Computed values

Ru2GeSi in P21, (100) surface, 4.8 Å film by GGA-PBEsol → average nearest-neighbor distance 2.417 angstrom, film thickness measured between the outermost atomic centers 3.285 angstrom, min. internuclear distance 2.363 angstrom
fcc Ti(001) slab, 10.3 Å thick layer by GGA-PBE → average nearest-neighbor distance 2.803 angstrom, film thickness measured between the outermost atomic centers 7.999 angstrom, min. internuclear distance 2.778 angstrom
CoN in F-43m, (110) surface, 7.5 Å film by GGA-PBE → average nearest-neighbor distance 1.798 angstrom, film thickness measured between the outermost atomic centers 6.194 angstrom, min. internuclear distance 1.749 angstrom
ScHfRu2(110) slab in P4/mmm, tetragonal, 9.1 Å thick layer by GGA-PBE → average nearest-neighbor distance 2.718 angstrom, film thickness measured between the outermost atomic centers 6.859 angstrom, min. internuclear distance 2.685 angstrom
Cu3Au-type TaIr3(111) slab, 6.8 Å thick layer by GGA-PBE → average nearest-neighbor distance 2.706 angstrom, film thickness measured between the outermost atomic centers 4.396 angstrom, min. internuclear distance 2.696 angstrom
rock-salt ScN(001) slab, 11.2 Å thick layer by GGA-PBEsol → average nearest-neighbor distance 2.184 angstrom, film thickness measured between the outermost atomic centers 8.831 angstrom, min. internuclear distance 2.163 angstrom
bcc Nb(111) slab, 3.8 Å thick layer by GGA-PBEsol → average nearest-neighbor distance 2.543 angstrom, film thickness measured between the outermost atomic centers 2.393 angstrom, min. internuclear distance 2.393 angstrom
WMoSe4 in Pmmn, orthorhombic, two-dimensional (2D) nanosheet, number of layers: 2 by r2SCAN+D3(BJ) → average nearest-neighbor distance 2.527 angstrom, z_max − z_min of the atomic positions 9.867 angstrom, average interlayer distance d 6.541 angstrom
delafossite CuRhO2(11-20) slab in R-3m, rhombohedral, 6.1 Å thick layer by r²SCAN → average nearest-neighbor distance 1.865 angstrom, film thickness measured between the outermost atomic centers 4.463 angstrom, min. internuclear distance 1.807 angstrom
ZrTiO4 in I-4m2, (100) surface, 5.8 Å film by GGA-PBEsol → average nearest-neighbor distance 1.890 angstrom, film thickness measured between the outermost atomic centers 4.841 angstrom, min. internuclear distance 1.743 angstrom
beta-Si3N4(0001) slab, 5.9 Å thick layer by GGA-PBE → average nearest-neighbor distance 1.669 angstrom, film thickness measured between the outermost atomic centers 4.851 angstrom, min. internuclear distance 1.616 angstrom
WGe2(100) slab in I4/mmm, tetragonal, 6.7 Å thick layer by GGA-PBE → average nearest-neighbor distance 2.646 angstrom, film thickness measured between the outermost atomic centers 5.192 angstrom, min. internuclear distance 2.600 angstrom
HfNF(001) slab in P-1, triclinic, 5.3 Å thick layer by GGA-PBE → average nearest-neighbor distance 2.030 angstrom, film thickness measured between the outermost atomic centers 4.389 angstrom, min. internuclear distance 1.920 angstrom
CuInO2 in P3m1, (11-20) surface, 6.9 Å film by GGA-PBEsol → average nearest-neighbor distance 1.963 angstrom, film thickness measured between the outermost atomic centers 5.446 angstrom, min. internuclear distance 1.836 angstrom
Cs2O(11-20) slab in R-3m, rhombohedral, 8.5 Å thick layer by GGA-PBE → average nearest-neighbor distance 2.664 angstrom, film thickness measured between the outermost atomic centers 6.874 angstrom, min. internuclear distance 2.607 angstrom
HfTe2 in P-3m1, trigonal, two-dimensional (2D) nanosheet, 1 monolayer by PBE+D3(BJ) → average nearest-neighbor distance 2.879 angstrom, z_max − z_min of the atomic positions 3.597 angstrom, lattice parameter a 3.893 angstrom
Sn2GeSSe5 in Cm, sheet, 2 layers by r2SCAN+D3(BJ) → average nearest-neighbor distance 2.587 angstrom, z_max − z_min of the atomic positions 9.400 angstrom, average interlayer distance d 6.188 angstrom
AgCuS(010) slab in Pnma, orthorhombic, 5.9 Å thick layer by GGA-PBEsol → average nearest-neighbor distance 2.235 angstrom, film thickness measured between the outermost atomic centers 4.573 angstrom, min. internuclear distance 2.125 angstrom
Pb3Se2Te(100) slab in Immm, orthorhombic, 8.9 Å thick layer by GGA-PBE → average nearest-neighbor distance 2.924 angstrom, film thickness measured between the outermost atomic centers 7.057 angstrom, min. internuclear distance 2.876 angstrom
bunsenite (NiO), (001)-oriented surface, 12.6 Å thick layer by GGA-PBE (remark: not the ground state) → average nearest-neighbor distance 2.057 angstrom, film thickness measured between the outermost atomic centers 10.52 angstrom, min. internuclear distance 2.028 angstrom
CoPd, (11-20) surface slab, ≈8 Å thick, Pd → Fe substitution at the outermost Pd sites by GGA-PBEsol → average nearest-neighbor distance 2.389 angstrom, z_max − z_min of the atomic positions 6.302 angstrom, nearest-neighbour distance from a substitution site to the rest of the slab 2.463 angstrom
Mo3SSe3Te2 in Cm, monoclinic, two-dimensional (2D) nanosheet, 1 monolayer by PBE+D3(BJ) → average nearest-neighbor distance 2.526 angstrom, z_max − z_min of the atomic positions 3.715 angstrom, lattice parameter a 3.337 angstrom, b lattice parameter 17.25 angstrom
AgBiS2(11-20) slab in R-3m, rhombohedral, 8.3 Å thick layer by GGA-PBEsol → average nearest-neighbor distance 2.391 angstrom, film thickness measured between the outermost atomic centers 6.015 angstrom, min. internuclear distance 2.321 angstrom
L11 PtCo(11-20) slab, 5.4 Å thick layer by GGA-PBE → average nearest-neighbor distance 2.505 angstrom, film thickness measured between the outermost atomic centers 4.006 angstrom, min. internuclear distance 2.457 angstrom
HgTe in P3221, (10-10) surface, 15.1 Å film by GGA-PBE → average nearest-neighbor distance 2.743 angstrom, film thickness measured between the outermost atomic centers 14.53 angstrom, min. internuclear distance 2.700 angstrom
BAlN2(010) slab in Pmn21, orthorhombic, 15.1 Å thick layer by GGA-PBEsol → average nearest-neighbor distance 1.637 angstrom, film thickness measured between the outermost atomic centers 14.14 angstrom, min. internuclear distance 1.535 angstrom
HfMoN2(11-20) slab in P-6m2, hexagonal, 7.2 Å thick layer by GGA-PBEsol → average nearest-neighbor distance 2.058 angstrom, film thickness measured between the outermost atomic centers 6.098 angstrom, min. internuclear distance 1.994 angstrom
t-HfO2 by GGA-PBEsol (remark: doubtful) → average nearest-neighbor distance 2.057 angstrom, average distance between Hf and its 4 nearest neighbours 2.057 angstrom
InGa2PAs2(11-20) slab in P3m1, trigonal, 4.0 Å thick layer by GGA-PBEsol → average nearest-neighbor distance 2.386 angstrom, film thickness measured between the outermost atomic centers 2.895 angstrom, min. internuclear distance 2.290 angstrom
ZrTaC2(110) slab in P4/mmm, tetragonal, 9.1 Å thick layer by GGA-PBEsol → average nearest-neighbor distance 2.199 angstrom, film thickness measured between the outermost atomic centers 6.903 angstrom, min. internuclear distance 2.063 angstrom
InGaAs2(010) slab in Cm, monoclinic, 10.5 Å thick layer by GGA-PBE → average nearest-neighbor distance 2.534 angstrom, film thickness measured between the outermost atomic centers 9.082 angstrom, min. internuclear distance 2.466 angstrom
CsTlClBr(110) slab in P4mm, tetragonal, 13.7 Å thick layer by GGA-PBE → average nearest-neighbor distance 3.136 angstrom, film thickness measured between the outermost atomic centers 10.50 angstrom, min. internuclear distance 2.904 angstrom